* gas-phase dissociation AsH(OMe)⁺ → As(OMe) + H⁺: ωB97M-V//ωB97X-D3(BJ) (remark: not checked against measurements) energy change on dissociation at 0 K 8.40 eV
* the gas-phase dissociation 1,4-C6H4(NH2)2⁺ → C6H7N2 (SMILES [NH]c1ccc(N)cc1) + H⁺, parent molecule: 1,4-diaminobenzene: ωB97M-V//ωB97X-D3(BJ) (remark: not checked against measurements) energy change on dissociation at 0 K 10.52 eV
* reaction MoOBr3⁺(g) → MoBr3⁺(g) + O(g): ωB97M-V//ωB97X-D3(BJ) (remark: not checked against measurements) energy change on dissociation at 0 K 6.11 eV
* gas-phase dissociation Me2S2⁻ → CH3SSCH2⁻ + H, parent molecule: dimethyl disulfide: ωB97M-V//ωB97X-D3(BJ) (remark: not checked against measurements) energy change on dissociation at 0 K 2.66 eV